trigonal Al10MoW (P312), under uniaxial strain of -1% in the [11-20] direction; GGA-PBE; a-axis lattice constant: 4.911 angstrom; c: 8.901 angstrom; crystal density: 4.939 g cm⁻³; nearest-neighbor distance averaged over all atoms: 2.753 angstrom; minimum first-shell coordination distance d_min of Mo: 2.748 angstrom; largest Mo–ligand distance in the first coordination shell: 2.847 angstrom
tetragonal TaVC2 (P4/mmm); r²SCAN; formation energy per atom: -0.6 eV atom⁻¹
monoclinic La2GeSiO7 (Cm); optB88-vdW; computed minimum direct energy gap: 4.338 eV
hexagonal MoWSb2 (P-6m2); GGA-PBE; average volume per atom: 20 A^3/atom
cubic BiLi5O (F-43m), 4 GPa; HSE06@PBE; computed band-gap energy: 1.2 eV
monoclinic ZnMgB4C4 (P2/m); SevenNet-0 (machine-learned potential); formation energy per atom: -0.1 eV atom⁻¹
ZrMo2ReS8 (P3m1), +2.4% biaxial strain in the (0001) plane; PBE+D3(BJ) (remark: doubtful); N(E) within ~0.4 eV of E_F: 0.276 states/eV per atom
TaReS4, sheet; GGA-PBE; VBM depth below vacuum: 5.6 eV
antifluorite magnesium germanide (Fm-3m); TPSS (remark: doubtful: the gap is so narrow that the bands may be crossed or inverted); computed band-gap energy: 0.1 eV [experiment: band gap = 0.57 eV (CaF2 type, indirect, optical)]
Na3Li3P2 (P3m1); GGA-PBE; lowest optical-branch frequency at the BZ center (negative for an imaginary mode): 64.97 cm^-1
orthorhombic Sn2Mg2STe3 (Pmmm), +3% isotropic strain within the (001) plane; SevenNet-l3i5 (machine-learned potential); average volume per atom: 29 A^3/atom
rhombohedral InScN2 (R-3m); GGA-PBEsol; bulk modulus B: 196 GPa
B2 FeCo (Pm-3m); GGA-PBE; spin polarisation in the vicinity of the Fermi level: -61.63 %; Voigt–Reuss–Hill shear modulus: 92.30 GPa; VRH-averaged elastic modulus E: 238.6 GPa; elastic stiffness constant C11: 265.2 GPa; elastic stiffness constant C12: 155.0 GPa; elastic stiffness constant C44: 130.4 GPa
ScTaB4 (Pmmm), -1.5% biaxial strain in the (001) plane; r²SCAN; N(E) within ~0.2 eV of E_F: 0.109 states/eV per atom
monoclinic VTi3O8 (C2/m), -1.5% isotropic strain within the (100) plane; GGA-PBEsol; a-axis lattice constant: 9.331 angstrom; lattice parameter b: 5.739 angstrom; c: 4.509 angstrom; crystal density: 4.436 g cm⁻³; nearest-neighbor distance averaged over all atoms: 1.912 angstrom; minimum first-shell coordination distance d_min of Ti: 1.918 angstrom
orthorhombic TaOS (Cmmm); GGA-PBE; lowest optical-branch frequency at the BZ center (negative for an imaginary mode): 87.74 cm^-1
rhombohedral Cs2ClBr (R-3m); PBE0@PBE; computed band-gap energy: 6.3 eV
CdIn2SnO6 (P-3m1); HSE06; computed band-gap energy: 0.7 eV
monoclinic Pt2HfSe6 (C2/m); HSE06@PBE; computed band-gap energy: 0.5 eV
MoWS4, freestanding sheet, biaxial in-plane strain ε = +3%; LDA+SOC; VBM depth below vacuum: 5.9 eV
tetragonal Pb2SnS3 (I4/mmm), under uniaxial strain of +1.5% in the [001] direction; SCAN; computed minimum direct energy gap: 0.160 eV
ZnGeI6, freestanding sheet; GLLB-SC; computed band-gap energy: 1.0 eV
trigonal Sc2BiLaO6 (P-3m1), fixed LaYSc2O6 cell; LDA; nearest-neighbor distance averaged over all atoms: 2.066 angstrom; mean distance between the bismuth site and the 6 closest atoms: 2.327 angstrom
Tl2CO3 (C2/m), +4.5% biaxial strain in the (010) plane; r²SCAN; average volume per atom: 18 A^3/atom